Q: What does r2SCAN give for an O atom (bonded to 1 In, 1 Ga and 1 Zn; 3.30 Å from the defect) at an O vacancy holding one H (charge -1; as H on metal; the missing O was bonded to 2 In and 1 Zn; nearest metals Zn at 1.7 Å, In at 1.7 Å, In at 2.3 Å, Zn at 3.2 Å and In at 3.3 Å) in InGaZnO₄ in a low-density amorphous state at 5.53 g/cm³ (remark: not checked against measurements; a learned potential made the glass; metals trap two of the electrons, and in HSE06 such forms are almost never as stable as charge +1; without the cell's charged background, about 0.2 eV higher per unit of positive charge; with the core hole its sign may differ)?
A: The O 1s binding energy shift without final-state effects, relative to the O average in the defect-free film is -0.31 eV and the O 1s binding energy shift without final-state effects, relative to the same atom in the absence of the defect is -0.13 eV.

Task: estimate the r2SCAN result for an O atom (bonded to 1 Ga and 2 Zn; 3.09 Å from the defect) at interstitial H (charge +1; as a hydroxyl; nearest metals Zn at 2.4 Å, Ga at 2.5 Å, Zn at 2.6 Å, Zn at 2.8 Å and Zn at 2.9 Å) in amorphous In-Ga-Zn oxide (In:Ga:Zn = 1:3:6) (remark: not checked against measurements; a learned potential made the glass; without the cell's charged background, about 0.2 eV higher per unit of positive charge; with the core hole its sign may differ).
Answer: O 1s binding energy shift without final-state effects, relative to the O average in the defect-free film -0.07 eV and O 1s binding energy shift without final-state effects, relative to the same atom in the absence of the defect 0.02 eV

Task: estimate the r2SCAN result for an O atom (bonded to 4 In; 2.89 Å from the defect) at interstitial H (charge +1; as a hydroxyl; nearest metals In at 2.5 Å, In at 2.6 Å, In at 2.7 Å, In at 2.9 Å and In at 3.0 Å) in amorphous indium zinc oxide with an atomic In:Zn ratio of 5:1 (remark: not checked against measurements; a learned potential made the glass; without the cell's charged background, about 0.2 eV higher per unit of positive charge; with the core hole its sign may differ).
Answer: O 1s binding energy shift without final-state effects, relative to the O average in the defect-free film -0.28 eV and O 1s binding energy shift without final-state effects, relative to the same atom in the absence of the defect -0.09 eV

Q: What does r2SCAN give for an O atom (neighbours Ga at 1.94 Å (which has 5 O), Zn at 1.98 Å (4 O), In at 2.29 Å (5 O), In at 2.33 Å (5 O); 2.51 Å from the defect) at an O vacancy holding one H (charge +1; as H on metal; the missing O was bonded to 1 In, 1 Ga and 1 Zn; nearest metals Ga at 1.7 Å, Zn at 2.1 Å, In at 2.1 Å, In at 3.6 Å and In at 3.8 Å) in amorphous In-Ga-Zn-O (In:Ga:Zn = 2:1:1) (remark: not checked against measurements; a learned potential made the glass; without the cell's charged background, about 0.2 eV higher per unit of positive charge; with the core hole its sign may differ)?
A: The O 1s binding energy shift without final-state effects, relative to the O average in the defect-free film is 0.13 eV and the O 1s binding energy shift without final-state effects, relative to the same atom in the absence of the defect is 0.59 eV.

Task: estimate the r2SCAN result for an O atom (bonded to 1 Ga and 3 Zn; 3.61 Å from the defect) at interstitial H (charge -1; as a hydroxyl; nearest metals Ga at 2.2 Å, Ga at 2.4 Å, Zn at 2.4 Å, Zn at 2.6 Å and Zn at 2.7 Å) in amorphous gallium zinc oxide with an atomic Ga:Zn ratio of 1:1 (remark: not checked against measurements; a learned potential made the glass; metals trap two of the electrons, and in HSE06 such forms are almost never as stable as charge +1; includes a lasting rearrangement of the glass; without the cell's charged background, about 0.2 eV higher per unit of positive charge; with the core hole its sign may differ).
Answer: O 1s binding energy shift without final-state effects, relative to the O average in the defect-free film 0.00 eV and O 1s binding energy shift without final-state effects, relative to the same atom in the absence of the defect -0.09 eV

Q: What does r2SCAN give for an O atom (bonded to 3 In and 1 Zn; 2.76 Å from the defect) at an O vacancy (charge 0; the missing O was bonded to 1 In and 3 Zn; nearest metals In at 1.7 Å, Zn at 2.0 Å, Zn at 2.3 Å, Zn at 2.5 Å and Zn at 3.4 Å) in amorphous In-Ga-Zn-O (In:Ga:Zn = 3:1:2) (remark: not checked against measurements; a learned potential made the glass; it may ionize in a larger cell; with the core hole its sign may differ)?
A: The O 1s binding energy shift without final-state effects, relative to the O average in the defect-free film is -0.27 eV and the O 1s binding energy shift without final-state effects, relative to the same atom in the absence of the defect is 0.02 eV.

Task: estimate the r2SCAN result for an O atom (bonded to 3 In and 1 Ga; 3.70 Å from the defect) at an O vacancy holding two H (charge 0; as two H on metals; the missing O was bonded to 1 In and 2 Ga; nearest metals Ga at 1.8 Å, In at 2.2 Å, Ga at 2.5 Å, Ga at 2.9 Å and Ga at 3.5 Å) in amorphous indium gallium oxide with an atomic In:Ga ratio of 3:1 (remark: not checked against measurements; a learned potential made the glass; with the core hole its sign may differ).
Answer: O 1s binding energy shift without final-state effects, relative to the O average in the defect-free film -0.20 eV and O 1s binding energy shift without final-state effects, relative to the same atom in the absence of the defect -0.01 eV

Q: What does r2SCAN give for an O atom (bonded to 2 In and 1 Ga; 2.41 Å from the defect) at interstitial H (charge -1; as a hydroxyl; nearest metals Ga at 2.3 Å, In at 2.5 Å, In at 2.5 Å, In at 2.8 Å and Ga at 2.9 Å) in amorphous In-Ga-Zn-O (In:Ga:Zn = 3:1:1) (remark: not checked against measurements; a learned potential made the glass; it may ionize in a larger cell; metals trap two of the electrons, and in HSE06 such forms are almost never as stable as charge +1; includes a lasting rearrangement of the glass; without the cell's charged background, about 0.2 eV higher per unit of positive charge; with the core hole its sign may differ)?
A: The O 1s binding energy shift without final-state effects, relative to the O average in the defect-free film is -0.11 eV and the O 1s binding energy shift without final-state effects, relative to the same atom in the absence of the defect is 0.00 eV.

Task: estimate the r2SCAN result for an O atom (bonded to 3 In; 3.03 Å from the defect) at an O vacancy (charge +2; the missing O was bonded to 3 In; nearest metals In at 2.2 Å, In at 2.4 Å, In at 2.6 Å, In at 3.2 Å and In at 3.6 Å) in amorphous In₂O₃ (a-In₂O₃) (remark: not checked against measurements; a learned potential made the glass; without the cell's charged background, about 0.2 eV higher per unit of positive charge; with the core hole its sign may differ).
Answer: O 1s binding energy shift without final-state effects, relative to the O average in the defect-free film -0.27 eV and O 1s binding energy shift without final-state effects, relative to the same atom in the absence of the defect -0.16 eV

Q: What does r2SCAN give for an O atom (bonded to 1 In and 2 Ga; 3.88 Å from the defect) at interstitial H (charge -1; as H on metal; nearest metals Ga at 1.7 Å, In at 2.0 Å, Ga at 2.7 Å, In at 3.3 Å and In at 3.3 Å) in amorphous indium gallium oxide with an atomic In:Ga ratio of 1:1 (remark: not checked against measurements; a learned potential made the glass; usually not the lowest form at this charge; without the cell's charged background, about 0.2 eV higher per unit of positive charge; with the core hole its sign may differ)?
A: The O 1s binding energy shift without final-state effects, relative to the O average in the defect-free film is -0.04 eV and the O 1s binding energy shift without final-state effects, relative to the same atom in the absence of the defect is -0.29 eV.

Task: estimate the r2SCAN result for an O atom (bonded to 2 In and 1 Zn; to 2 In and 2 Zn without the defect; 3.39 Å from the defect) at an O vacancy holding one H (charge -1; as H on metal; the missing O was bonded to 2 In and 1 Zn; nearest metals In at 1.9 Å, Zn at 2.1 Å, In at 2.2 Å, In at 3.2 Å and Zn at 3.6 Å) in amorphous In-Zn oxide (In:Zn = 1:1) (remark: not checked against measurements; a learned potential made the glass; the structure isn't a minimum in HSE06; it may ionize in a larger cell; metals trap two of the electrons, and in HSE06 such forms are almost never as stable as charge +1; without the cell's charged background, about 0.2 eV higher per unit of positive charge; with the core hole its sign may differ).
Answer: O 1s binding energy shift without final-state effects, relative to the O average in the defect-free film 0.22 eV and O 1s binding energy shift without final-state effects, relative to the same atom in the absence of the defect -0.12 eV

Task: estimate the r2SCAN result for an O atom (bonded to 2 In and 1 Zn; 3.74 Å from the defect) at interstitial H (charge +1; as a hydroxyl; nearest metals Ga at 2.5 Å, Zn at 2.6 Å, In at 2.8 Å, In at 2.8 Å and In at 3.0 Å) in amorphous In-Ga-Zn-O (In:Ga:Zn = 2:2:1) (remark: not checked against measurements; a learned potential made the glass; without the cell's charged background, about 0.2 eV higher per unit of positive charge; with the core hole its sign may differ).
Answer: O 1s binding energy shift without final-state effects, relative to the O average in the defect-free film -0.36 eV and O 1s binding energy shift without final-state effects, relative to the same atom in the absence of the defect 0.08 eV